Computed values

HfZrO4 [Pc], W on Hf's site next to interstitial O, polar orthorhombic phase, Hf and Zr in alternate (001) planes, charge -1, spin 1/2, about C1 symmetry, nucleus: W with 7 O at 1.85 to 2.24 Å, part of the defect and with the most spin; r²SCAN on HSE06 geometries (remark: transition-metal guests' couplings missed their lab check; the orbital term is left out, and may be large; the isotropic part lacks core polarization; in a test radical the isotropic part was over 25% off the all-electron value); ¹⁸³W anisotropic HFCC (A∥ − A_iso)/2 -29.7 MHz